According to r2SCAN+U, Ba6ZnCo5Si6O24 (space group P1) has a magnetic moment per atom of 0.07 μB per atom. At the r2SCAN meta-GGA level, Ni2AgAl3 (space group P4/mmm) shows a V_zz at the Ni nucleus of 0.49 ×10²¹ V/m², an asymmetry parameter of the electric field gradient at Ni of 0.00, a magnitude of e²qQ/h at the Ni site of 1.93 MHz, a position of the highest-frequency peak in the nickel NQR spectrum of 0.967 MHz, a V_zz at the Ag nucleus of 2.30 ×10²¹ V/m² and an asymmetry parameter of the electric field gradient at Ag of 0.00. According to r2SCAN meta-GGA, In7Te (space group Fm-3m) has a Fermi-level density of states of 0.38 per eV per atom. According to r2SCAN meta-GGA, GaNi4Sc5 (space group P4/mmm) has a V_zz at the Ga nucleus of -3.68 ×10²¹ V/m², an asymmetry parameter of the electric field gradient at Ga of 0.00, a magnitude of e²qQ/h at the Ga site of 15.2 MHz and a position of the highest-frequency peak in the gallium NQR spectrum of 7.62 MHz. According to r2SCAN meta-GGA, NiY4Sb (space group P21/m) has a number of electrons in occupied 4d states per Y atom of 2.1, an occupied Y 4d band centre relative to E_F of -1.61 eV, a number of electrons in occupied 3d states per Ni atom of 8.8, an occupied Ni 3d band centre relative to E_F of -2.13 eV, a number of electrons in occupied 5s states per Sb atom of 1.5 and an occupied Sb 5s band centre relative to E_F of -9.78 eV. According to r2SCAN meta-GGA, Zr3Hf2ScN6 (space group C2/m) has a Re(ε) at 633 nm of -13 and an Im(ε) at 633 nm of 2.1. At the r2SCAN+rVV10 level, Bi3Y4P (space group Cmmm) shows a volume-normalized absorption cross section of a small nanosphere in water (400–700 nm) of 11 μm²/μm³ and a volume-normalized absorption cross section of a small nanosphere in water (700–1350 nm) of 5.1 μm²/μm³. According to r2SCAN meta-GGA, ZnCaSr2 (space group P4/mmm) has a V_zz at the Sr nucleus of -0.09 ×10²¹ V/m², an asymmetry parameter of the electric field gradient at Sr of 0.00, a magnitude of e²qQ/h at the Sr site of 0.664 MHz, a position of the highest-frequency peak in the strontium NQR spectrum of 0.111 MHz, a V_zz at the Ca nucleus of -0.15 ×10²¹ V/m² and an asymmetry parameter of the electric field gradient at Ca of 0.00. According to r2SCAN meta-GGA, Pt2Co (space group Immm) has a resistivity × MFP, worst axis of 13.4 ×10⁻¹⁶ Ω m² and a transport spin polarization of 35 %. At the r2SCAN meta-GGA level, CePdSbH (space group P3m1) shows a N(E_F) with SOC of 0.51 per eV per atom. At the r2SCAN meta-GGA level, AuCu6Pd (space group P4/mmm) shows an interband contribution to ε_2 at 0.5 eV of 69, an interband contribution to ε_2 at 0.75 eV of 91, an interband contribution to ε_2 at 1 eV of 34, an interband contribution to ε_2 at 1.25 eV of 18, an interband contribution to ε_2 at 1.5 eV of 16 and an interband contribution to ε_2 at 2 eV of 12. At the r2SCAN+rVV10 level, DyCa3As3 (space group Cc) shows an average electron effective mass of 1.50 mₑ. At the r2SCAN+rVV10 level, C9H13NO4 (space group Cc) shows a heat of formation of -0.42 eV per atom. At the r2SCAN meta-GGA level, Zn8Ta (space group I4/mmm) shows a shear modulus of 48.5 GPa, a Young's modulus of 127 GPa, a Poisson's ratio of 0.31, a crystallographic density D_x of 9.01 g/cm^3, an inverse volume compressibility of 114 GPa and a universal anisotropy index A^U of 0.23. At the r2SCAN meta-GGA level, PtNiV (space group Imm2) shows a resistivity × MFP, worst axis of 26.2 ×10⁻¹⁶ Ω m². According to r2SCAN+U, KMn6P7O24 (space group P21/m) has a V_zz at the K nucleus of -1.36 ×10²¹ V/m², an asymmetry parameter of the electric field gradient at K of 0.35, a magnitude of e²qQ/h at the K site of 1.98 MHz and a position of the highest-frequency peak in the potassium NQR spectrum of 1.01 MHz. According to r2SCAN meta-GGA, GaRu4Hf3 (space group Pmmm) has a number of electrons in occupied 4p states per Ga atom of 2.2 and an occupied Ga 4p band centre relative to E_F of -3.35 eV. At the r2SCAN meta-GGA level, In2CaF6 (space group C2/c) shows an energy spacing of the two uppermost valence bands of 0.48 eV. At the r2SCAN+U level, SnNpLi2Br8 (space group P-1) shows a magnitude of the Np spin magnetic moment with spin-orbit coupling of 2.84 Bohr magnetons and a total spin magnetization with SOC of 2.88 μB per formula unit. According to r2SCAN+rVV10, C14H8AuFeN7 (space group C2/m) has an average electron effective mass of 7.60 mₑ. According to r2SCAN meta-GGA, Zr3InCN (space group P-3m1) has a heat of formation of -1.17 eV per atom. According to r2SCAN+rVV10, the Mössbauer hyperfine parameters of 121Sb in Al2PuK2Sb4 (space group C2/m) has a mean IS (vs. InSb) of 0.22 mm/s. According to r2SCAN+U, V2O6As (space group P212121) has a net magnetization of 0.35 T. At the r2SCAN meta-GGA level, Zr2TiNiPd3As4 (space group Pm) shows a C46 of 3.7 GPa. According to HSE06 hybrid DFT, C6H12PN3S (space group R3m) has a calculated band-gap energy of 5.52 eV. At the r2SCAN+rVV10 level, Tl2U3Se6 (space group C2/m) shows a calculated energy gap including spin-orbit interaction of 0.00 eV. At the r2SCAN meta-GGA level, AuPd3La2 (space group Fmmm) shows a Fermi-level density of states of 0.48 per eV per atom. According to r2SCAN+rVV10, K3IBr2 (space group P-3m1) has a minimum potassium–bromine bond distance d_min of 3.29 angstrom and a minimum potassium–iodine bond distance d_min of 3.46 angstrom. At the r2SCAN meta-GGA level, ZnFeHf2 (space group P4/mmm) shows a bulk modulus K of 128 GPa. At the r2SCAN meta-GGA level, TiNpNaO6 (space group P-31c) shows a magnitude of e²qQ/h at the O site of 1.59 MHz and a position of the highest-frequency peak in the oxygen NQR spectrum of 0.461 MHz. According to r2SCAN meta-GGA, OsRaO3 (space group P63/mmc) has a calculated energy gap including spin-orbit interaction of 0.00 eV. At the r2SCAN with spin–orbit coupling level, C13H13N3OS (space group P21) shows a VB spin splitting of 0.00 meV and a conduction-band spin splitting of 0.00 meV.